crystal & case & functional & remark & quadrupole coupling C_Q of ¹¹⁵In [MHz] \\
\hline
amorphous InGaZnO4 (cooled at 270 K/ps) & In atom (bonded to 6 O; to 4 O without the defect; 3.00 Å from the defect) at interstitial H (charge +1; as a hydroxyl; nearest metals Zn at 2.4 Å, Zn at 2.6 Å, In at 2.7 Å, Ga at 3.0 Å and In at 3.0 Å) & HSE06 on r2SCAN geometries & such values missed their lab check, which had only other elements; a learned potential made the glass; includes a lasting rearrangement of the glass & -250 \\